Simulation summary

When Rh2BiTe3 in Pc is calculated with GGA-PBEsol, the theoretical band gap is 0.0 eV.